Simulation summary

- Ni adatom on Ni-terminated δ-Ni2Si(100), bulk-truncated surface, most stable termination: RPBE (remark: the same calculation in r2SCAN missed its lab check on pure metals' adatoms) migration barrier (along [010]) 1.03 eV, activation energy of diffusion, formation plus migration (along [010], stoichiometric crystal at 300 °C) 1.35 eV, migration barrier counted from the lowest metastable state on its path (along [010]) 0.43 eV
- bare (010) surface of NiSi (space group Pnma, b < a and b < c), surface Si atom (bonded to 4 Ni and Si, and to C of the adsorbate; level with the adsorbate-free surface's top heavy atom) beside intact adsorbed HCOOH, surface concentration Γ = 0.89 nm⁻²: r²SCAN+rVV10 (remark: the thin slab distorts; the surface is metastable, as it has a lower form) shortest bond length Si-Ni 2.32 Å, longest bond length Si-Ni 2.35 Å, bond length Si-Si 2.55 Å, bond length Si-C (to the adsorbate) 1.98 Å